First-principles data

## AgAlO2 in P63/mmc, (10-10) surface, slab: large
the study of adsorption in HSE06 (starting from r2SCAN's structures) results
energy of adsorption of CO from the Heyd–Scuseria–Ernzerhof (HSE06) functional: -0.39 eV

## CuGaSiTe₄(1 0 0) surface in No. 82, slab: large
the study of adsorption in HSE06 (starting from r2SCAN+rVV10's structures) results
energy of adsorption of CO from the Heyd–Scuseria–Ernzerhof (HSE06) functional: -0.60 eV

## NaCuI₂(11-20) surface in No. 156
the study of adsorption in HSE06 (starting from r2SCAN's structures) results
energy of adsorption of CO from the Heyd–Scuseria–Ernzerhof (HSE06) functional: -0.44 eV

## AgCuSn₅Te₇(1 2 -1) surface in No. 1
the study of adsorption in HSE06 (starting from r2SCAN's structures) results
remark: on one of two sides that nearly tie
energy of adsorption of CO from the Heyd–Scuseria–Ernzerhof (HSE06) functional: -0.34 eV
atomic hydrogen adsorption energy minus CO adsorption energy with the HSE06 hybrid functional: 0.44 eV

## Ba₃InAs₃(1 0 0) surface in No. 62
the study of adsorption in HSE06 (starting from r2SCAN's structures) results
energy of adsorption of CO from the Heyd–Scuseria–Ernzerhof (HSE06) functional: -0.33 eV

## CuMgGaSe3 in Cc, (010) surface, slab: large
the study of adsorption in HSE06 (starting from r2SCAN's structures) results
energy of adsorption of CO from the Heyd–Scuseria–Ernzerhof (HSE06) functional: -0.47 eV

## SrCuSbS₃(1 1 0) surface in No. 31, slab: large
the study of adsorption in HSE06 (starting from r2SCAN+rVV10's structures) results
energy of adsorption of CO from the Heyd–Scuseria–Ernzerhof (HSE06) functional: -0.55 eV

## Be₂SnSiP₄(0 1 0) surface in No. 31, slab: large
the study of adsorption in HSE06 (starting from r2SCAN+rVV10's structures) results
energy of adsorption of CO from the Heyd–Scuseria–Ernzerhof (HSE06) functional: -0.55 eV

## RbNaNiAs2 in Cmcm, (110) surface, slab: large
the study of adsorption in HSE06 (starting from r2SCAN's structures) results
energy of adsorption of CO from the Heyd–Scuseria–Ernzerhof (HSE06) functional: -0.18 eV

## V₄Zn₂C₃(0001) surface in No. 164
the study of adsorption in HSE06 (starting from r2SCAN's structures) results
energy of adsorption of CO from the Heyd–Scuseria–Ernzerhof (HSE06) functional: -0.31 eV

## rock-salt MnO in Fm-3m, (100) surface
the study of adsorption in HSE06 (starting from r2SCAN's structures) results
energy of adsorption of CO from the Heyd–Scuseria–Ernzerhof (HSE06) functional: -0.12 eV
energy of adsorption of H₂O from the Heyd–Scuseria–Ernzerhof (HSE06) functional: -0.36 eV
adsorption energy of CO relative to that of H₂O at the HSE06 level: 0.25 eV

## MnVO2 in R-3m, (10-14) surface, slab: large
the study of adsorption in HSE06 (starting from r2SCAN's structures) results
energy of adsorption of CO from the Heyd–Scuseria–Ernzerhof (HSE06) functional: -1.01 eV

## LaBi₂CuO₄Br₂(0 1 0) surface in No. 66
the study of adsorption in HSE06 (starting from r2SCAN's structures) results
energy of adsorption of CO from the Heyd–Scuseria–Ernzerhof (HSE06) functional: -0.77 eV

## CuAg₅(11-21) surface in No. 189
the study of adsorption in HSE06 (starting from r2SCAN's structures) results
energy of adsorption of CO from the Heyd–Scuseria–Ernzerhof (HSE06) functional: -0.60 eV

## BaGe2O5 in Cmce, (001) surface
the study of adsorption in HSE06 (starting from r2SCAN's structures) results
energy of adsorption of CO from the Heyd–Scuseria–Ernzerhof (HSE06) functional: -0.12 eV

## NaCuReCl₆(1 0 1) surface in No. 4, slab: large
the study of adsorption in HSE06 (starting from r2SCAN+rVV10's structures) results
energy of adsorption of CO from the Heyd–Scuseria–Ernzerhof (HSE06) functional: -0.64 eV